formula; space group; case; theory; remark; result
Ta₄N₅; I4/m; Nb diffusing interstitially; r2SCAN; -; "QTAIM (Bader) net atomic charge of Nb at the saddle point 1.65 e; Nb magnetic moment at the saddle point 0 μ_B; V_rel (saddle point) 17.1 Å^3; shortest Nb–N separation in the transition-state geometry 2.02 angstrom; shortest Nb–Ta separation in the transition-state geometry 2.62 angstrom"
Ga-Zn-O in the amorphous phase (Ga:Zn at. ratio 1:2); -; "O atom (bonded to 4 Zn; 2.83 Å from the defect) at an O vacancy holding one H (charge -1; as H on metal; the missing O was bonded to 1 Ga and 3 Zn; nearest metals Zn at 1.3 Å, Ga at 1.7 Å, Zn at 2.0 Å, Zn at 2.1 Å and Zn at 3.2 Å)"; LAK on r2SCAN geometries; "such values missed their lab check; a learned potential made the glass; it may ionize in a larger cell; metals trap two of the electrons, and in HSE06 such forms are almost never as stable as charge +1"; C_Q (e²qQ/h) of ¹⁷O 3.02 MHz
rutile TiO2; P42/mnm; Mg on Ti's site next to Mg on Ti's site, charge -1, spin 1/2, about C1 symmetry; PBEsol on HSE06 geometries; this charge is never the stable one; "total spin population on the Mg atoms 0.01 electrons; total spin population on the O atoms 1.01 electrons; total spin population on the Ti atoms -0.02 electrons"
In-Ga-O in the amorphous phase (In:Ga at. ratio 1:5); -; "Ga atom (neighbours O at 1.76, 1.83 and 1.92 Å; H at 1.67 Å; nearest metal Ga at 3.07 Å; 1.67 Å from the defect) at an O vacancy holding one H (charge +1; as H on metal; the missing O was bonded to 1 In and 2 Ga; nearest metals Ga at 1.6 Å, Ga at 2.0 Å, In at 2.5 Å, Ga at 3.3 Å and Ga at 3.6 Å)"; HSE06 on r2SCAN geometries; "such values missed their lab check; a learned potential made the glass"; "⁷¹Ga QCC (C_Q) -21.8 MHz; quadrupolar asymmetry parameter ηQ 0.47"
amorphous oxide with a metal composition of In:Ga:Zn = 4:2:3; -; "In atom (neighbours O at 2.13, 2.17, 2.19, 2.29, 2.35 and 2.44 Å; nearest metal Zn at 3.07 Å; 3.6 Å from the defect) at an O vacancy holding one H (charge 0; as H on metal; the missing O was bonded to 1 In, 1 Ga and 2 Zn; nearest metals Zn at 1.8 Å, Ga at 1.9 Å, Zn at 2.1 Å, In at 2.6 Å and Zn at 3.3 Å)"; r2SCAN; "not checked against measurements; a learned potential made the glass; it may ionize in a larger cell; this method's Ga and In couplings were 30 to 70% too small in two measured radicals; the isotropic part lacks core polarization; this form is never the stable one in HSE06"; "a_iso(¹¹⁵In) 222 MHz; smallest-magnitude principal value of the ¹¹⁵In hyperfine tensor 220 MHz; second-strongest principal hyperfine coupling to the indium-115 nucleus 220 MHz; principal value of A(¹¹⁵In) with the largest magnitude 227 MHz"
a free-standing (100) film of 6 cation layers cut from polar orthorhombic (Pca21) Hf0.5Zr0.5O2; -; polar axis c, Hf and Zr in alternate planes, at +3% biaxial strain, bare; r2SCAN+rVV10; "not checked against measurements; it may have no barrier to the lower form; only metastable"; "E_rel with respect to the lowest minimum located for this film 130 meV per cation; vacuum level (VL) offset of the +P face with respect to the −P face -0.43 eV"
beta-silicon carbide; -; point defect Mg_{Si}, 3C polytype, charge 0, spin 1, about C3v symmetry, nucleus: C with 3 Si at 1.82 Å and 1 Mg at 2.04 Å, 3.44 Å from the atom with the most spin; r2SCAN on HSE06 geometries; -; Voronoi spin population of the atom 0.015 electrons
interstitial H near the Ge(111)/GeO₂ interface; -; d = 2.9 Å into Ge from interface 1, 1-fold Ge coordination for q = +1, 1-fold for q = -1; r2SCAN; "one site in one model; its depth differs with its charge; the same calculation in HSE06 missed its lab check"; +1/0 trap level above the germanium valence band edge 0.18 eV
tetragonal strontium titanate; I4/mcm; (F_{O} + Al_{Ti}) complex, charge +1, spin 1/2, on the O site with 4 Sr and 2 Ti at a mean 2.49 Å, about C1 symmetry, nucleus: O with 2 Ti at 1.94 to 1.99 Å and 3 Sr at 2.62 to 2.83 Å, 2.83 Å from the atom with the most spin; PBEsol on HSE06 geometries; some of the distortion may be the host's own; "isotropic ¹⁷O hyperfine constant A_iso -4.38 MHz; ¹⁷O anisotropic hfi parameter (A∥ − a)/2 -7.77 MHz; oxygen-17 quadrupole coupling constant (QCC) -0.95 MHz; Voronoi spin population of the atom 0.050 electrons"
the aqueous cleavage of the Si-O bond of SiF3-OSi(OH)3 (a cluster model of SiO2) by HO2⁻ (keeping its O-O bond); -; 3 further explicit waters, etchant at 1 mol/L, an alternative to the lowest path found, associative path; LC-ωPBE-D3(BJ)/SMD//B3LYP-D4; "this method missed its lab check; the vibrations don't confirm a saddle"; ΔG‡ at 25 °C (maximum rise in G from the reactants or any prior minimum) 42.9 kJ mol⁻¹
alpha-alumina; -; (Zr_{Al} + Ge_{Al}) complex, charge -1, spin 1/2, about C3 symmetry, nucleus: O with 4 Al at 1.86 to 1.98 Å, 3.03 Å from the atom with the most spin, mean of 3 alike; DD-PBE0 on HSE06 geometries; -; "isotropic ¹⁷O hyperfine constant A_iso -18.3 MHz; ¹⁷O anisotropic hfi parameter (A∥ − a)/2 -2.33 MHz; oxygen-17 quadrupole coupling constant (QCC) 2.26 MHz; Voronoi spin population of the atom 0.028 electrons"
Cu(P(CH3)3)Cp adsorbed on Al/Cu-terminated η2-CuAl(001) (axes b < c < a); -; -; rev-vdW-DF2; this method missed its lab check; "formation energy (against Cu(P(CH3)3)Cp(g)) -1.92 eV; formation energy (reference phases: Cu(s), CH₄(g), PH₃(g), H₂(g)) 5.79 eV"
F_O defect in a-In-Ga-Zn-O with a cation ratio of In:Ga:Zn = 3:1:2; -; -; HSE06 (relaxed in HSE06); "a learned potential made the glass; not checked against measurements; the sites that gave a value needn't be typical; some of the neutral vacancies are shallow in r2SCAN, and may ionise in a larger cell"; standard deviation over sites of the Fermi level, counted upwards from the conduction band minimum, at which the ion takes two electrons and parts into a neutral O vacancy and a distant ion (charge +1) 0.29 eV
clean (110)-oriented In₀.₅Ga₀.₅As surface; -; C atom (bonded to 2 H, C and S) of intact adsorbed EtSH, surface coverage 0.69 nm⁻²; r2SCAN ΔSCF on r2SCAN+rVV10 geometries; "its lab check passed, but had no case like this; the alloy is an ordered stand-in"; EB(C 1s) (adsorbate-free surface E_vac = 0, calibrated to one experimental line) 290.54 eV
GaN(10-10), with one NH2 on each top Ga and one H on each top N; -; "Cl atom (bonded to Hf; accepting an H bond from N; one of 2 alike) of intact adsorbed HfCl4, coverage 1.01 per nm²"; PBEsol ΔSCF on r2SCAN+rVV10 geometries; not checked against measurements; Cl 2p3/2 binding energy minus that of Cl bonded to Hf in gaseous HfCl₄ -3.38 eV
RuCp2 adsorbed on a free monolayer of MoSe2; -; coverage 0.66 × 10¹⁴ cm⁻², molecular state; ωB97M-V//r2SCAN+rVV10; not checked against measurements; adsorption energy, defined as E(adsorbate/surface) − E(surface) − E(free adsorbate) -0.58 eV
Ti replacing Ni at the coincidence heterointerface of NiAl(110) and the Si-terminated (111) face of 3C-SiC; -; one solute per 1.16 nm² of interface, lattice-matched at 10:14 surface cells with a 10.9° twist, mismatch strain of 1.4% and -0.6% taken up by SiC; PBEsol; "the same calculation in r2SCAN missed its lab check; an idealized interface, with no sites tried inside the SiC; includes a transfer of charge that parted faces wouldn't have"; Rice-Wang change in cleavage work per impurity atom (negative when embrittling), impurity left on the SiC side of the cleaved interface 1.23 eV
amorphous oxide with a metal composition of In:Ga:Zn = 1:3:2; -; "O atom (bonded to 1 In, 1 Ga and 2 Zn; 3.79 Å from the defect) at interstitial H (charge -1; as a hydroxyl; nearest metals Ga at 2.5 Å, Zn at 2.5 Å, Zn at 2.6 Å, Ga at 2.7 Å and In at 2.9 Å)"; r2SCAN; "such values missed their lab check; a learned potential made the glass; metals trap two of the electrons, and in HSE06 such forms are almost never as stable as charge +1; includes a lasting rearrangement of the glass"; "C_Q (e²qQ/h) of ¹⁷O -4.24 MHz; quadrupolar asymmetry parameter ηQ 0.12"
Zn(C2H5)2Cl adsorbed on W(110); -; -; r2SCAN+rVV10//rev-vdW-DF2; "the same calculation in rev-vdW-DF2 missed its lab check; a bond is so stretched that an adsorbate may be little more than its pieces; some starts fell apart, so it may be short-lived"; formation energy (reference phases: Zn(s), CH₄(g), HCl(g), H₂(g)) 1.76 eV
aqueous conversion of [WO3(C2H4O2)(H2O)]²⁻ (distorted octahedral, singlet, ligand bound by 2 alcohol O) to [WO3(C2H4O2)]²⁻ (trigonal bipyramidal, singlet, ligand bound by 2 alcohol O); -; "balanced by liquid water; ligand, in any protonation state: ethylene glycol"; LC-ωPBE-D3(BJ)/SMD//B3LYP-D4 with no outer waters; not checked against measurements; ΔG° at 25 °C -16.5 kJ mol⁻¹
H-terminated Si(100)-(2×1) (one H per dimer atom); -; etch step (*Si)2(*SiH)Si• + CF4(g) → (*Si)2(*SiH)SiF + CF3(g) (the dangling bond taking F from CF4), in-plane cell area of 1.18 nm²; transition-state theory on HSE06-D3(BJ)//r2SCAN+rVV10 with a ωB97M-V cluster correction; "r2SCAN+rVV10 missed its lab check on barriers; semilocal DFT tends to lower or remove radicals' barriers"; "log10 reaction rate (s⁻¹ per free site, from gas, 1 Torr, 25 °C) -22.5; log10 reaction rate (s⁻¹ per free site, from gas, 1 Torr, 250 °C) -11.3; log10 reaction rate (s⁻¹ per free site, from gas, 1 Torr, 600 °C) -5.1; common logarithm of the rate coefficient in s⁻¹ for crossing the barrier from the adsorbed state at 25 °C -14.5; common logarithm of the rate coefficient in s⁻¹ for crossing the barrier from the adsorbed state at 250 °C -2.7"
amorphous Si3N4 with 4.3 F and 4.3 NH per nm²; -; "etch step (*N)SiF3 + Cl(g) → *N• + SiClF3(g) (Cl• breaking the last Si-N back bond, from the Si side; once the site has reacted with 2 HF), Si site with initial d(Si–F) = 1.57, 1.58, 1.58 Å and d(Si–N) = 1.67 Å, 1.16 nm² supercell"; r2SCAN+rVV10; "this method missed its lab check on barriers; a higher saddle may lie on the way; its edge-sharing tetrahedra may be unusually reactive; one patch of a glass that a learned potential made; one site of one small amorphous model; semilocal DFT tends to lower or remove radicals' barriers; the surface is metastable, as it has a lower form"; "Ea from the adsorbed state 1.11 eV; overall activation barrier including product desorption (maximum energy increase from any state to a subsequent one) 1.56 eV"
reaction H₂O* + F* → HF* + OH* on the Ir(100) surface; -; -; harmonic transition-state theory on rev-vdW-DF2; "this method missed its lab check on barriers; a lower minimum lies just before the saddle"; "base-10 logarithm of the per-site forward rate constant in s⁻¹ at 200 °C and unit coverages 13.0; base-10 logarithm of the per-site forward rate constant in s⁻¹ at 300 °C and unit coverages 13.0; base-10 logarithm of the per-site forward rate constant in s⁻¹ at 400 °C and unit coverages 12.7"
amorphous In-Ga-Zn oxide (In:Ga:Zn = 2:1:1); -; "O atom (bonded to 2 Ga; to 1 In and 2 Ga without the defect; 2.58 Å from the defect) at an O vacancy with one H 3.7 Å away (charge -1; as H on metal; the missing O was bonded to 1 In, 1 Ga and 1 Zn; the metals nearest to the vacant site are In at 2.2 Å, In at 2.6 Å, Ga at 3.3 Å, Zn at 3.6 Å and Ga at 3.8 Å)"; LAK on r2SCAN geometries; "such values missed their lab check; a learned potential made the glass; it may ionize in a larger cell; metals trap two of the electrons, and in HSE06 such forms are almost never as stable as charge +1; includes a lasting rearrangement of the glass"; C_Q (e²qQ/h) of ¹⁷O 3.95 MHz
antipolar orthorhombic Hf₀.₅Zr₀.₅O₂ (Pbca) with 6.25% of the cations replaced by La and 3.12% of the anions by Cl; -; cell and ions relaxed to zero stress, single Hf₁₅Zr₁₅La₂O₆₂Cl₂ SQS cell; r2SCAN; not checked against measurements; "min(apc, bpc, cpc) 5.093 angstrom; intermediate pseudocubic lattice parameter 5.148 angstrom; longest pseudocubic lattice parameter 5.316 angstrom"
InAl3P4; P-43m; Cu on In's site, an ordered alloy, with the pure elements as reservoirs; HSE06; not checked against measurements; "midgap formation energy 1.91 eV; stable charge state q at midgap EF -1 e; defect formation energy ΔHD,q (q = +1, EF = EV) 2.40 eV; defect formation energy ΔHD,q (q = 0, EF = EV) 2.46 eV; defect formation energy ΔHD,q (q = -1, EF = EV) 3.11 eV; defect formation energy ΔHD,q (q = -2, EF = EV) 4.32 eV"
Cl loss from adsorbed Al(CH₃)₂Cl to give Al(CH₃)₂* and Cl* on the Al/Rh termination of RhAl(110) in the presence of preadsorbed Rh (15.8 atoms nm⁻²); -; A = 1.01 nm²; optB88-vdW//rev-vdW-DF2; "the same calculation in rev-vdW-DF2 missed its lab check on clean surfaces' barriers; an adsorbed state may be short-lived; it may split as it lands"; Ea from the adsorbed reactant 0.21 eV
extra Ir atom in porous organosilicate glass (SiCOH) with two methyl groups to three Si; -; mean of per-cell minimum-energy sites; PBEsol on r2SCAN geometries; "not checked against measurements; the glass is a bond-switching model"; "transition level ε(+1/0) measured from the VBM 2.71 eV; transition level ε(0/-1) measured from the VBM 3.51 eV"
pristine (0001) facet of Ti; -; ordered monolayer of the amine C12H27N (R-NH2 → RNH2*, R = dodecyl), coverage 3.85 molecules nm⁻², 2 per surface cell; rev-vdW-DF2; "r2SCAN+rVV10's magnetism here may be an artefact; without spin, though the layer may be magnetic"; "count of tail torsion angles in the gauche state 0 per cell; average number of bonds anchoring the adsorbate to the surface 1 per molecule; average adsorbate–substrate bond length d(N–Ti) 2.23 angstrom"
GaAs(110) surface carrying 13.3 adsorbed hydrogen atoms per nm², with no adsorbates beforehand; -; removal of one surface atom as GaH3(g), cell area 1.35 nm²; rev-vdW-DF2//r2SCAN+rVV10; "not checked against measurements; a rebuilt layer, which a real surface needn't reach; an upper bound"; energy cost of removal at the easiest site found, with any ligands abstracted from the surface 1.94 eV
amorphous In-Ga oxide (In:Ga = 1:2); -; "O atom (neighbours Ga at 1.87 Å (which has 5 O), In at 2.15 Å (6 O), Ga at 2.17 Å (5 O), In at 2.23 Å (5 O); 2.48 Å from the defect) at interstitial H (charge -1; as H on metal; nearest metals In at 1.8 Å, In at 2.0 Å, Ga at 2.7 Å, Ga at 2.9 Å and Ga at 3.0 Å)"; HSE06 on r2SCAN geometries; "such values missed their lab check; a learned potential made the glass; usually not the lowest form at this charge"; "C_Q (e²qQ/h) of ¹⁷O -2.54 MHz; quadrupolar asymmetry parameter ηQ 0.33"
suspended 6-cation-layer-thick TiO₂ membrane cut parallel to the (101) plane of anatase (I41/amd); -; unpassivated slab, 2×1 in-plane supercell, 2 Lu in place of Ti and 1 missing O per 39 Å², dopants in the second cation plane; LDA on r2SCAN+rVV10 geometries; not checked against measurements; "solution energy (taking up bixbyite Lu2O3 and giving off rutile TiO2) 1.178 eV per Lu; E_vac offset change vs. undoped film (dopant-side face − far face) -0.32 eV"